Calculated properties

Q: What does PBEsol give for the CsCl-type SmTl (110) surface (8.2 Å film)?
A: The work function is 3.4 eV.